Task: estimate the r²SCAN+D4 result for dimorphite (tetraarsenic trisulfide) (at 2 GPa).
Answer: calculated minimum direct band gap 1.952 eV